Calculated properties

Q: What does PBE0-D3(BJ) on r2SCAN+rVV10 geometries give for the reaction Sc-O + H2O → Sc-OH + H-O of one molecule with one Sc-O bond in Sc2O3 in non-crystalline form (avg. over 2 typical bond sites) (remark: barely checked against measurements; a learned potential made the glass; probably about 0.2 eV too low, to judge by coupled cluster on molecules; the search is unsure in glasses with a metal; many such bonds gave no path; the molecule may have easier ways to react; at some sites the attacked bond doesn't fully break; at some sites a higher saddle may lie on the way)?
A: The energy of the transition state with respect to the separated reactants (free molecule and glass) is 1.59 eV.

Task: estimate the LAK on r2SCAN geometries result for an O atom (bonded to 3 In and 1 Ga; 2.99 Å from the defect) at interstitial H (charge -1; as H on metal; nearest metals Zn at 1.6 Å, Zn at 1.8 Å, Ga at 2.6 Å, Zn at 2.7 Å and In at 3.2 Å) in am-InGaZnO4 (remark: such values missed their lab check; a learned potential made the glass; usually not the lowest form at this charge).
Answer: C_Q(¹⁷O) -2.58 MHz

Q: What does DFT (PBEsol) give for the band of the Ge-H stretch of GeH bonded to three Ge (one mode per cell) at the reacting site before the step O-H* + Hf(NMe2)4 → O-Hf(NMe2)3* + HNMe2 on (2×1)-reconstructed Ge(100) surface with each dimer capped by one OH and one H and all OH on the same side of the row (A_cell = 1.3 nm²)?
A: The vibrational frequency in the harmonic approximation is 2007 cm⁻¹.

Q: What does r2SCAN-D4//ωB97X-D3(BJ) give for electron-impact cracking of SnF2 gas to SnF⁺ + F + 2e⁻ (remark: not checked against measurements)?
A: The thermodynamic energy threshold E_thr at 0 K is 12.60 eV.

Task: estimate the rev-vdW-DF2 result for *CH3CCH → *CH3CC + *H on the Al/Co-terminated CoAl(110) facet.
Answer: stretched C-H bond length in the TS geometry (bond breaking) 1.55 angstrom, absolute value of the transition-state imaginary frequency, frozen slab 802 cm⁻¹, total net Bader charge of the adsorbed species in the TS geometry -0.87 e and zero-point vibrational energy correction to the forward reaction barrier -0.16 eV

Q: What does DFT (r2SCAN) give for an In atom (bonded to 5 O; 2.96 Å from the defect) at an O vacancy holding one H (charge +1; as H on metal; the missing O was bonded to 3 In; nearest metals In at 2.1 Å, In at 2.2 Å, In at 2.4 Å, In at 3.1 Å and In at 3.2 Å) in amorphous In-Ga-Zn oxide (In:Ga:Zn = 4:2:3) (remark: such values missed their lab check, which had only other elements; a learned potential made the glass; the sign means little, as η is near 1)?
A: The ¹¹⁵In NMR quadrupolar coupling parameter C_Q is -215 MHz and the asymmetry η_Q of the quadrupole coupling tensor is 0.92.

Task: estimate the rev-vdW-DF2 on r2SCAN+rVV10 geometries result for one Re atom on free-standing graphene with a divacancy (remark: not checked against measurements; leaving the opening costs more).
Answer: permeation barrier across the sheet, referenced to the landing site 1.63 eV

Q: What does RPBE give for the Σ59 (7-13)[11-2] symmetric tilt grain boundary in CsCl-type NiAl (remark: not checked against measurements)?
A: The work of separation per unit area is 2.82 J m⁻².

Task: estimate the r2SCAN on r2SCAN+rVV10 geometries result for a surface Mo atom (bonded to 10 Mo, and to C and Pt of the adsorbate; level with the adsorbate-free surface's top heavy atom) beside intact adsorbed Pt(MeCp)Me3 on bare Mo(110) (coverage 0.89 per nm²) (remark: partly dissociated, with a bond stretched by over 18%).
Answer: ground-state Bader charge of Mo 0.22 e and Bader charge of Mo with the core hole (hole charge included) -0.23 e

Task: estimate the LAK on r2SCAN geometries result for an O atom (bonded to 3 In; 3.21 Å from the defect) at interstitial H (charge +1; as a hydroxyl; nearest metals Zn at 2.3 Å, In at 2.6 Å, In at 2.7 Å, In at 2.8 Å and In at 2.8 Å) in amorphous In-Zn oxide (In:Zn = 2:1) (remark: such values missed their lab check; a learned potential made the glass; the sign means little, as η is near 1).
Answer: C_Q(¹⁷O) -4.19 MHz

Q: What does PBE0-D3(BJ) give for gaseous Al(CH3CH(CH2)CH3)2(acac) (acac: acetylacetonate)?
A: The bond length between the central Al atom and the ligand C atom is 1.967 angstrom, the bond length between the central Al atom and the ligand O atom is 1.847 angstrom, the intrinsic atomic orbital (IAO) charge on the central Al is 1.18 e and the net Bader charge on the Al center is 2.42 e.

Q: What does rev-vdW-DF2 give for a 3-atom Ni cluster on hydroxylated α-Al2O3(0001), with 15.3 bridging OH per nm² (lowest form found, unreacted with the surface) (remark: the same calculation in r2SCAN+rVV10 missed its lab check)?
A: The energy per atom to break the cluster up completely into isolated adatoms on the surface is 1.08 eV and the formation energy per metal atom (reference: bulk metal) is 2.48 eV.

Task: estimate the hybrid DFT (HSE06) result for interstitial H near the interface of nitrided SiO2 on 4H-SiC(11-20) (within amorphous SiO2, 1.5 Å off interface 2, attached to 1 N in charge state q = +1, to 1 Si in charge state q = -1) (remark: one site in one model; the defect moves or rebonds away from this site).
Answer: total spin magnetization in charge state 0 1 μB, shortest bond length of the H atom, to H, charge state 0 0.753 angstrom, IAO-based partial atomic charge on H at total charge 0 0.00 e and Hirshfeld spin on the main spin-bearing atom, Si, q = 0 0.51 μB

Task: estimate the r2SCAN+rVV10 result for Nd-doped wurtzite GaN with Nd on 8.33% of cation sites (zero pressure, one Ga44Nd4N48 SQS).
Answer: cell volume normalised by the number of cation sites 23.83 Å³, c/a ratio 1.615 and average internal parameter u 0.3790

Task: estimate the B2GP-PLYP-D3(BJ)//ωB97X-D3(BJ) result for gaseous PO(OH) (name: hydroxooxophosphorus) (remark: not checked against measurements).
Answer: vertical IP 11.36 eV, adiabatic ionisation energy 10.93 eV, adiabatic electron affinity 0.30 eV and VDE (anion) 0.55 eV

Q: What does optB88-vdW//r2SCAN+rVV10 give for the reaction O-[C5H13O2Si]* + MoCl5 → O-MoCl4* + [C5H13O2Si]Cl at a full inhibitor layer of trimethoxy(propyl)silane (bound by Si(nPr)(OMe)3 + H* → SiC5H13O2* + CH4O; 2.0 per nm²) on amorphous TiO2 surface bearing 4.1 OH groups per nm² (slab cell with a surface area of 1.46 nm²) (remark: not checked against measurements; one patch of a glass that a learned potential made)?
A: The energy of the adsorbed products relative to the separated reactants is -1.26 eV and the reaction energy between isolated reactants and isolated products is -0.33 eV.

Q: What does rev-vdW-DF2 give for an antiparallel bilayer of WS2 on MoS2 sliding from AbA BaB to AbA CbC stacking (stacking listed bottom to top, anions in uppercase, layers strained to a common in-plane lattice constant) (remark: not checked against measurements; sensitive to the choice of valence shells)?
A: The interlayer binding energy for AbA BaB stacking is 22.59 meV/Å^2, the energy barrier for sliding out of AbA BaB stacking is 23.25 meV per unit cell, the sliding barrier per unit area E_b/A from AbA BaB stacking is 2.677 meV/Å^2, the activation barrier E_a along the sliding path from AbA CbC stacking is 5.40 meV per unit cell and the peak shear stress τ_peak for interlayer slip from AbA BaB stacking is 599 MPa.

Task: estimate the optB88-vdW on rev-vdW-DF2 geometries result for an ordered monolayer of the amine C4H11N (R-NH2 → RNH2*, R = butyl) on bare (001) surface of the monoclinic polymorph of HfO2 (remark: this kind of calculation missed its lab check; at one density or more, includes a rearrangement of the surface).
Answer: surface density that minimises the energy per molecule, of the two values 2.53 and 3.79 2.53 molecules/nm²

Task: estimate the ωB97M-V/SMD//B3LYP-D4 result for the breaking of the Si-O bond in a cluster model of SiO2, Si(OH)F2-OSiH3, on reaction with HF in the aqueous phase (plus 3 explicit H2O, etchant conc. 1 M, proceeding associatively) (remark: this method missed its lab check).
Answer: electronic energy of the product complex relative to the isolated reactants -44.2 kJ mol⁻¹

Task: estimate the ωB97M(2)//PBE0-D3(BJ) result for the gas-phase reaction SnMe3F → SnMe2F + Me.
Answer: bond dissociation enthalpy, ΔH_298 298.0 kJ mol⁻¹

Task: estimate the HSE06 on r2SCAN geometries result for an O atom (of a hydroxyl; neighbours In at 2.17 Å (which has 6 O), In at 2.24 Å (6 O), In at 2.34 Å (6 O); H at 0.973 Å; 0.97 Å from the defect) at an O vacancy holding two H (charge +2; as one H on metal and a hydroxyl; the missing O was bonded to 3 In and 1 Zn; nearest metals In at 2.0 Å, In at 2.5 Å, In at 2.6 Å, Zn at 2.6 Å and In at 3.6 Å) in a-In–Ga–Zn–O with cation ratio In:Ga:Zn = 5:1:3 (remark: such values missed their lab check; a learned potential made the glass).
Answer: C_Q(¹⁷O) -5.93 MHz and asymmetry η_Q of the quadrupole coupling tensor 0.37

Task: estimate the DFT (r2SCAN) result for the oxygen vacancy complexed with 2 H in the vicinity of the interface of amorphous Al2O3 with bixbyite-type In2O3(001) (0.0 Å past interface 1 into the bixbyite In2O3) (remark: one site in one model; not checked against measurements).
Answer: binding energy against dissociation into 2 free H atoms (positive = bound), with charge +2 conserved 6.07 eV, binding energy against dissociation into 2 free H atoms (positive = bound), with charge 0 conserved 4.53 eV, binding energy (positive if bound) relative to 2 free H atoms (Fermi level at mid-gap of bixbyite In2O3) 6.07 eV and binding energy (positive if bound) relative to 2 free H atoms (Fermi level at the CBM of bixbyite In2O3) 5.70 eV

Task: estimate the transition-state theory with Eckart tunneling on CCSD(T)//ωB97X-D3(BJ) result for the homogeneous gas-phase protolytic reaction between MoF6 and N2H4 producing Mo(NH2NH)F5 and HF (remark: the same calculation in ωB97M-V missed its lab check on rates; its basis overbinds saddles with such heavy atoms, so the barrier is probably too low).
Answer: base-10 logarithm of the limiting high-pressure rate constant k_∞ in cm³ molecule⁻¹ s⁻¹ at 100 °C -17.5, base-10 logarithm of the limiting high-pressure rate constant k_∞ in cm³ molecule⁻¹ s⁻¹ at 200 °C -16.7, base-10 logarithm of the limiting high-pressure rate constant k_∞ in cm³ molecule⁻¹ s⁻¹ at 300 °C -16.2 and base-10 logarithm of the limiting high-pressure rate constant k_∞ in cm³ molecule⁻¹ s⁻¹ at 400 °C -15.8

Task: estimate the LDA on r2SCAN+rVV10 geometries result for an O vacancy at the 180° domain wall on (010) in polar orthorhombic (Pca2₁) Hf0.5Zr0.5O2 (with the tetragonal pattern reversed and the polar layers in register, which is locally Pbca, cations ordered in planes that alternate along c, at +1% biaxial strain across the polar axis, charge +2, defect at (0.25, 0.75, 0.25) of the non-polar parent's cell, 3-fold O site, one defect per 53 Å² of wall, wall moving with oxygen crossing the cation plane) (remark: not checked against measurements).
Answer: barrier to domain-wall motion in the defect-free reference, same wall area 0.783 eV

Q: What does LAK with a full core hole on r2SCAN geometries give for an O atom (neighbours In at 2.13 Å (which has 6 O), In at 2.15 Å (6 O), In at 2.16 Å (6 O), Zn at 2.28 Å (3 O); 3.62 Å from the defect) at an O vacancy (charge 0; the missing O was bonded to 1 In and 3 Zn; nearest metals Zn at 1.7 Å, Zn at 1.9 Å, In at 2.2 Å, Zn at 2.4 Å and Zn at 3.1 Å) in amorphous ternary oxide containing indium and zinc in a mole ratio of 1 to 3 (1 eV broadening applied, energy calibrant: measured ZnO peak) (remark: not checked against measurements; a learned potential made the glass; it may ionize in a larger cell)?
A: The O K-edge absorption cross section at the 1st of 3 peaks is 1.02 Mb, the σ_peak (O K-edge, 2nd of 3 peaks) is 0.79 Mb and the absolute height of the 3rd of 3 oxygen K-edge absorption peaks is 0.35 Mb.

Task: estimate the LAK on r2SCAN geometries result for a Ga atom (bonded to 4 O; 3.91 Å from the defect) at an O vacancy holding two H (charge +2; as one H on metal and a hydroxyl; the missing O was bonded to 2 In, 1 Ga and 1 Zn; nearest metals Ga at 1.8 Å, In at 2.2 Å, Zn at 2.5 Å, In at 2.5 Å and In at 3.6 Å) in amorphous In-Ga-Zn oxide (In:Ga:Zn = 2:3:1) (remark: such values missed their lab check; a learned potential made the glass).
Answer: ⁷¹Ga QCC (C_Q) -20.1 MHz

Q: What does hybrid DFT (HSE06) give for C15 HfW2 [Fd-3m] (r2SCAN structure)?
A: The ρλ at constant λ is 17.6 ×10⁻¹⁶ Ω m².

Q: What does RPBE//r2SCAN+rVV10 give for the reaction La* + 3 Cl* + Hacac(g) → La vacancy + LaCl2(acac)(g) + HCl(g) at a top La atom (originally bonded to 8 Cl) on LaCl3(10-10) (1.96 nm² cell) (remark: r2SCAN+rVV10 missed its lab check on which materials etch)?
A: The ΔE_rxn per atom removed (overall reaction) is 1.75 eV.

Q: What does hybrid DFT (HSE06) give for C on Si's site next to interstitial H in β-Si3N4 [P63/m] (net spin 0 μB at charge -1 and 1 μB at charge -2) (remark: it has rearranged away from the named sites; one charge is never the lowest (negative U); one vibration describes it poorly; such values missed their lab check)?
A: The electron–phonon coupling strength (Huang–Rhys factor) in charge state -1, from the geometry of charge state -2 is 22, the effective vibrational quantum ħΩ at charge -1 along the generalized coordinate Q between charge states -1 and -2 is 91 meV, the effective vibrational quantum ħΩ at charge -2 along the generalized coordinate Q between charge states -1 and -2 is 47 meV and the photoluminescence linewidth at 0 K for recombination of a valence-band hole with the defect in charge state -2 is 0.53 eV.

Q: What does r2SCAN-D4//ωB97X-D3(BJ) give for the gas-phase ion-pair formation e⁻ + ZrCl2(OMe)2 → ZrCl(OMe)2⁺ + Cl⁻ + e⁻ (remark: not checked against measurements)?
A: The thermodynamic energy threshold E_thr at 0 K is 7.97 eV.

Task: estimate the ωB97M-V/SMD//B3LYP-D4 with no outer waters result for the aqueous conversion of [In(C3H11N2)(OH)(H2O)4]³⁺ (octahedral, singlet, ligand bound by 1 amine N, protonated at amine N) to [In(C3H10N2)(H2O)4]³⁺ (octahedral, singlet, ligand bound by 2 amine N) (balanced by liquid water; ligand, in any protonation state: 1,3-diaminopropane) (remark: not checked against measurements).
Answer: change in standard Gibbs free energy at 25 °C -14.2 kJ mol⁻¹

Q: What does r2SCAN+rVV10//rev-vdW-DF2 give for the reaction SiHOH* → OH* + SiH* on Si-terminated Mo5Si3(110) (remark: not checked against measurements)?
A: The surface reaction energy ΔE, each adsorbate in its own cell is 0.03 eV.